the reaction Ru(cymene)(chd)* → Ru(chd)* + cymene* on Ru(0001) (chd: 1,3-cyclohexadiene, cymene: p-cymene) was studied in harmonic transition-state theory on optB88-vdW//rev-vdW-DF2 (remark: the same calculation in rev-vdW-DF2 missed its lab check on barriers; the path may rise further; only an estimate, as no saddle converged), where its lg(k_fwd/s⁻¹) at 200 °C equals 2.9, its lg(k_fwd/s⁻¹) at 300 °C equals 4.6, its lg(k_fwd/s⁻¹) at 400 °C equals 5.8, its log10 of the reverse reaction rate per site in s⁻¹ at unit coverages and 300 °C equals -18.1 and its log10 of the reaction probability per incident gas molecule at 300 °C equals 0.0.
the reaction Mo(CH2CHCH2)Cp(CO)2* → Mo(cyclo[CCHCHCHCH])(CH2CHCH2)(CO)2* + H* on Mo(110) was studied in harmonic transition-state theory on RPBE//rev-vdW-DF2 (remark: it probably has a faster way to split), where its lg(k_fwd/s⁻¹) at 200 °C equals 0.8, its lg(k_fwd/s⁻¹) at 300 °C equals 2.8, its lg(k_fwd/s⁻¹) at 400 °C equals 4.3, its log10 of the reverse reaction rate per site in s⁻¹ at unit coverages and 300 °C equals -4.3 and its log10 of the reaction probability per incident gas molecule at 300 °C equals 0.0.